r²SCAN gives BPd4Pt2Y2 [I4/mmm] a 2p-projected electron count per B site in the occupied bands of 2.5 and a DOS-weighted average of E − E_F over occupied B 2p states of -5.22 eV.
r²SCAN predicts that ClLi20P3S23Si3 [Pm] has a 3p-projected electron count per Si site in the occupied bands of 2.2, a 3p-projected electron count per P site in the occupied bands of 2.8, a 3p-projected electron count per S site in the occupied bands of 4.9, an occupied S 3p band center relative to the valence band maximum of -2.14 eV, a 3p-projected electron count per Cl site in the occupied bands of 5.5 and an occupied Cl 3p band center relative to the valence band maximum of -4.41 eV.
r²SCAN predicts that Co2EuSi2 [I4/mmm] has a 5d-projected electron count per Eu site in the occupied bands of 2.1, a DOS-weighted average of E − E_F over occupied Eu 5d states of -3.60 eV, a 4f-projected electron count per Eu site in the occupied bands of 6.7, a DOS-weighted average of E − E_F over occupied Eu 4f states of -0.45 eV, a 3d-projected electron count per Co site in the occupied bands of 8.0 and a DOS-weighted average of E − E_F over occupied Co 3d states of -2.09 eV.
r²SCAN predicts that Ag4As3SbSr2 [P-4m2] has a 4s-projected electron count per As site in the occupied bands of 1.8, a DOS-weighted average of E − E_F over occupied As 4s states of -10.87 eV, a 4p-projected electron count per As site in the occupied bands of 4.3 and a DOS-weighted average of E − E_F over occupied As 4p states of -2.82 eV.
r2SCAN+rVV10 predicts that C17H15CuNO4 [P-1] has a 2p-projected electron count per N site in the occupied bands of 3.6, an occupied N 2p band center relative to the valence band maximum of -4.40 eV, a 1s-projected electron count per H site in the occupied bands of 0.7, an occupied H 1s band center relative to the valence band maximum of -5.89 eV, a 3d-projected electron count per Cu site in the occupied bands of 9.2 and an occupied Cu 3d band center relative to the valence band maximum of -2.20 eV.
r2SCAN+rVV10 gives AgNpS4Y [Imma] a 4d-projected electron count per Ag site in the occupied bands of 9.8, an occupied Ag 4d band center relative to the valence band maximum of -2.71 eV, a 4d-projected electron count per Y site in the occupied bands of 1.7, a 6d-projected electron count per Np site in the occupied bands of 2.3, a 5f-projected electron count per Np site in the occupied bands of 3.9 and an occupied Np 5f band center relative to the valence band maximum of -0.78 eV.
r2SCAN+U gives NpO8Rb3Y3 [R-3m] a 5f-projected electron count per Np site in the occupied bands of 3.8, an occupied Np 5f band center relative to the valence band maximum of -0.97 eV, a 2p-projected electron count per O site in the occupied bands of 5.0 and an occupied O 2p band center relative to the valence band maximum of -3.05 eV.
r²SCAN predicts that Al2Pd8Zn [Immm] has a 4d-projected electron count per Pd site in the occupied bands of 9.4, a DOS-weighted average of E − E_F over occupied Pd 4d states of -2.71 eV, a 3d-projected electron count per Zn site in the occupied bands of 10, a DOS-weighted average of E − E_F over occupied Zn 3d states of -7.01 eV, a 3p-projected electron count per Al site in the occupied bands of 2.0 and a DOS-weighted average of E − E_F over occupied Al 3p states of -3.65 eV.
r²SCAN gives BaF6Te [Fdd2] a 2p-projected electron count per F site in the occupied bands of 5.7 and an occupied F 2p band center relative to the valence band maximum of -2.56 eV.
r2SCAN+U gives FMn3O5 [P2/m] a 3d-projected electron count per Mn site in the occupied bands of 4.8, a DOS-weighted average of E − E_F over occupied Mn 3d states of -4.81 eV, a 2p-projected electron count per O site in the occupied bands of 5.0, a DOS-weighted average of E − E_F over occupied O 2p states of -3.99 eV, a 2p-projected electron count per F site in the occupied bands of 5.6 and a DOS-weighted average of E − E_F over occupied F 2p states of -5.93 eV.
r²SCAN gives BCrFe [Ima2] a 3d-projected electron count per Cr site in the occupied bands of 5.1, a DOS-weighted average of E − E_F over occupied Cr 3d states of -2.74 eV, a 3d-projected electron count per Fe site in the occupied bands of 6.8, a DOS-weighted average of E − E_F over occupied Fe 3d states of -2.79 eV, a 2p-projected electron count per B site in the occupied bands of 2.7 and a DOS-weighted average of E − E_F over occupied B 2p states of -4.80 eV.
r²SCAN predicts that As2HfSe2Zr [Imm2] has a 5d-projected electron count per Hf site in the occupied bands of 2.9, a 4d-projected electron count per Zr site in the occupied bands of 2.9, a 4s-projected electron count per As site in the occupied bands of 1.6, a DOS-weighted average of E − E_F over occupied As 4s states of -10.79 eV, a 4p-projected electron count per As site in the occupied bands of 3.5 and a DOS-weighted average of E − E_F over occupied As 4p states of -2.91 eV.
r²SCAN predicts that RbIn4 [I4/mmm] has a 4p-projected electron count per Rb site in the occupied bands of 6.0, a DOS-weighted average of E − E_F over occupied Rb 4p states of -12.06 eV, a 5s-projected electron count per In site in the occupied bands of 1.2, a DOS-weighted average of E − E_F over occupied In 5s states of -5.29 eV, a 5p-projected electron count per In site in the occupied bands of 2.0 and a DOS-weighted average of E − E_F over occupied In 5p states of -2.57 eV.
r²SCAN gives Al2SiO5 [Pnnm] a 3p-projected electron count per Al site in the occupied bands of 0.7, an occupied Al 3p band center relative to the valence band maximum of -4.01 eV, a 3p-projected electron count per Si site in the occupied bands of 0.9, an occupied Si 3p band center relative to the valence band maximum of -4.74 eV, a 2p-projected electron count per O site in the occupied bands of 5.2 and an occupied O 2p band center relative to the valence band maximum of -3.00 eV.
r²SCAN gives MgNi2Sc2 [P4/mbm] a 3d-projected electron count per Sc site in the occupied bands of 2.0, a DOS-weighted average of E − E_F over occupied Sc 3d states of -1.94 eV, a 3d-projected electron count per Ni site in the occupied bands of 8.9 and a DOS-weighted average of E − E_F over occupied Ni 3d states of -1.95 eV.
r²SCAN predicts that O4PdSb [I41md] has a 2p-projected electron count per O site in the occupied bands of 5.0 and a DOS-weighted average of E − E_F over occupied O 2p states of -4.72 eV.